r²SCAN + T-matrix and Boltzmann transport predicts that Au replacing Ga in beta-gallium(III) oxide (octahedrally coordinated Ga site, q = +2, defect density 1e20 cm⁻³, without phonon-carrier scattering, orientation-averaged) (remark: this method missed its lab check on dopants that give free carriers; the defect's scattering is probably a little low) has a lattice thermal conductivity at 200 K of 23.9 W/(m K), a lattice thermal conductivity at 400 K of 11.8 W/(m K) and a lattice thermal conductivity at 600 K of 7.91 W/(m K).
HSE06 ΔSCF on r²SCAN geometries gives substitutional Au neighboring interstitial Si in diamond cubic silicon (charge -1, atom: Si with 1 Au at 2.33 Å and 6 Si at 2.52 to 2.61 Å, part of the defect) (remark: such values missed their lab check; one k-point can split like atoms by about 0.3 eV; the frozen core may make Si's shifts 10 to 20% too large) a core-level Si 2p binding-energy shift (relative to the perfect crystal) of -0.24 eV.
r2SCAN gives interstitial Mo in amorphous GeO₂ (total cell charge +3, mean over cells of the lowest-energy site) (remark: a learned potential made the glass) a Bader charge of Mo of 2.57 e and a net spin moment of 1 μB.
RPBE on r²SCAN+rVV10 geometries gives one Al atom on a substrate-free 1T-HfS₂ single layer with an isolated S vacancy in the upper atomic plane of S (remark: not checked against measurements) a barrier to pass through the sheet from where it lands (from above) of 2.24 eV and a barrier to pass through the sheet from where it lands (from below) of 1.91 eV.
r2SCAN predicts that Si on Ce's site in ceria (CeO2) [Fm-3m] has a distance from the Si atom to its nearest neighbour, O (charge +4) of 1.65 Å, a displacement of the Si atom from the lattice site (charge +4) of 0.48 Å, a distance from the Si atom to its nearest neighbour, O (charge +3) of 1.66 Å, a displacement of the Si atom from the lattice site (charge +3) of 0.79 Å, a distance from the Si atom to its nearest neighbour, O (charge 0) of 1.64 Å and a displacement of the Si atom from the lattice site (charge 0) of 0.92 Å.
RPBE-D3//r²SCAN+rVV10 predicts that Pt(MeCp)Me3 adsorbed on fluorinated monoclinic HfO2(-111), with 18.3 F per nm² (molecular adsorption, coverage 0.76 nm⁻²) (remark: not checked against measurements; the surface is metastable, as it has a lower form; a bond of the surface opens) has an adsorption energy (negative if bound) of -0.62 eV.
RPBE on rev-vdW-DF2 geometries gives Ca single atom + V_S(top) + V_S(bottom), same column, in free-standing 1H-NbS₂ monolayer (remark: not checked against measurements; a trap on the path costs more to leave) a barrier to pass through the sheet from where it lands of 2.56 eV.
r²SCAN on HSE06 geometries gives N replacing O in alpha-quartz germania (charge +1, spin 1, about C1 symmetry, nucleus: O with 2 Ge at 1.72 to 1.76 Å, 2.85 Å from the atom with the most spin) (remark: a lower, rearranged state exists) a quadrupole coupling eQVzz/h of ¹⁷O of -7.27 MHz and a net spin on the atom (in its Voronoi cell) of 0.022 electrons.
r²SCAN ΔSCF predicts that an In atom (with a share of the trapped electrons; neighbours O at 2.06, 2.13 and 2.20 Å; nearest metal Zn at 2.56 Å; 2.83 Å from the defect) at interstitial H (charge -1; as a hydroxyl; nearest metals Zn at 2.7 Å, In at 2.8 Å, In at 2.8 Å, In at 2.8 Å and Zn at 2.9 Å) in amorphous In-Ga-Zn oxide (In:Ga:Zn = 5:1:3) (remark: not checked against measurements; a learned potential made the glass; it may ionize in a larger cell; metals trap two of the electrons, and in HSE06 such forms are almost never as stable as charge +1; includes a lasting rearrangement of the glass; without the cell's charged background, about 0.2 eV higher per unit of positive charge) has a core-level In 3d binding-energy shift (relative to its element's mean in the defect-free film) of -0.37 eV.
r2SCAN gives Si_ad on Ru/Si-terminated RuSi(110) (CsCl prototype) (surface reconstruction not considered) (remark: not checked against measurements) a Vineyard attempt frequency (across [001]) of 3.1 THz and a magnitude of the saddle's imaginary frequency (across [001]) of 2.6 THz.
RPBE//rev-vdW-DF2 predicts that the decomposition of surface-bound CH₂CHCH₂O to surface-bound CH₂CHCHO and hydrogen adatom on Cu(111) (remark: not checked against measurements) has a reaction energy (each species adsorbed separately) of 0.28 eV.
r²SCAN+rVV10 predicts that hydroxylated cubic bixbyite In₂O₃(111) (initial bridging OH density 3.4 nm⁻²) at an adsorbed HCl coverage of 2.3 nm⁻² (lateral cell area of 1.78 nm²) (remark: a rebuilt layer, which a real surface needn't reach) has a number of broken back bonds in the cell of 5.
ωB97M-V/SMD//B3LYP-D4 with 12 explicit outer waters gives the [RuO₂F(OH)₂]⁻ anion in water (trigonal bipyramidal, S = 0) (remark: a closed shell was kept, though an open one is lower) a total intrinsic atomic orbital charge on the outer waters of -0.25 e.
r2SCAN predicts that CsCl-type rhodium aluminide (remark: not checked against measurements) has a squared Drude plasma energy of 24.7 eV².
PBE0-D3(BJ)//ωB97X-D3(BJ) gives the homogeneous gas reaction TiI₄ + CH₃ → TiI₃ + CH₃I (abstraction route) (remark: the same calculation in ωB97M-V missed its lab check on transition metals' reaction enthalpies) a reaction enthalpy at 298 K of -8.6 kJ/mol.
optB88-vdW//rev-vdW-DF2 predicts that the reaction NiCp(NO)* + H* → Ni(NO)* + CpH* on Si-terminated NiSi2(111) (remark: the same calculation in rev-vdW-DF2 missed its lab check; a much lower path may exist) has an activation barrier from the separately adsorbed reactants of 1.62 eV.
PBEsol gives Co segregated to the coincidence interface between Cu(001) and TiN(001) (0.83 nm² of interface per solute atom, surface cell ratio 13:9, relative rotation 33.7°, residual TiN strain 1.5% / 1.5%) (remark: the same calculation in r2SCAN missed its lab check; an idealized interface, with no sites tried inside the TiN) a Rice-Wang change in the work of separation per solute atom (negative if embrittling) (solute on the TiN fracture surface) of 2.83 eV.
PBE0-D3(BJ)//ωB97X-D3(BJ) gives dissociative electron ionisation of isolated MoBr(CO)₂ (products: MoBr(CO), CO⁺, 2 e⁻) (remark: not checked against measurements; a ground state's spin is unsure) a thermochemical threshold energy at 0 K of 15.42 eV.
ωB97M-V//ωB97X-D3(BJ) gives the reaction InF₂Br(g) + e⁻ → InFBr⁺(g) + F(g) + 2e⁻ (remark: not checked against measurements) a thermochemical threshold energy at 0 K of 12.73 eV.
RPBE gives P_Al at the Σ3 (112)[11̄0] STGB in CsCl-type IrAl (area per solute atom of 0.88 nm²) (remark: not checked against measurements) a Rice-Wang change in the work of separation per solute atom (negative if embrittling) (solute at its most stable site on either fracture surface) of -2.10 eV.
r2SCAN gives a-InGaZnO (In:Ga:Zn = 2:1:3) with one O atom replaced by N (charge -1, as a nitride ion, with N bonded to Ga at 1.86 Å, Zn at 1.90 Å, Zn at 1.98 Å, In at 2.08 Å) (remark: a learned potential made the glass) a highest harmonic wavenumber of the defect's atoms, with the host held of 681 cm-1 and a Bader charge of that N of -1.55 e.
transition-state theory on r²SCAN+rVV10 gives the reaction Si-O + NH3 → Si-NH2 + H-O of one molecule with one Si-O bond in bond-switch-generated a-SiO₂ of normal density (for one representative 1.61 Å Si–O bond, attacked Si coordinated by 4 O, leaving O by 2 Si, Si–O–Si angle 132°) (remark: not checked against measurements; the glass is a bond-switching model; the attacked bond doesn't fully break; no tunnelling or back reaction) a log10 of the prefactor in s⁻¹ (including the zero-point term, 25 °C) of 11.8, a log10 of the rate constant in s⁻¹ (once the molecule is beside the bond, 400 °C) of -4.2, a log10 of the rate per bond in s⁻¹ (in equilibrium with the gas at 1 bar, 400 °C) of -8.7, a log10 of the prefactor in s⁻¹ (including the zero-point term, 400 °C) of 11.1, a log10 of the rate constant in s⁻¹ (once the molecule is beside the bond, 900 °C) of 2.1 and a log10 of the rate per bond in s⁻¹ (in equilibrium with the gas at 1 bar, 900 °C) of -2.8.
HSE06 predicts that B replacing Si neighboring a N vacancy in disilicon dinitride oxide [Cmc2₁, no. 36] (charge -1, spin 1/2, about C1 symmetry, nucleus: Si with 1 O at 1.62 Å and 3 N at 1.73 to 1.74 Å, 2.91 Å from the atom with the most spin) (remark: this charge is never the stable one; the isotropic part lacks core polarization) has a principal ²⁹Si hyperfine value (smallest in size) of -33.6 MHz, a principal ²⁹Si hyperfine value (middle in size) of -33.6 MHz and a principal ²⁹Si hyperfine value (largest in size) of -39.2 MHz.
a collision-limit estimate on r²SCAN-D4//PBE0-D3(BJ) gives the gas-phase reaction MoO2(OEt)2 → MoO2(OEt) + OEt (remark: not checked against measurements) a log10 of an upper bound on the high-pressure rate constant in s⁻¹ (200 °C) of -23.7, a log10 of an upper bound on the high-pressure rate constant in s⁻¹ (300 °C) of -16.0 and a log10 of an upper bound on the high-pressure rate constant in s⁻¹ (400 °C) of -10.6.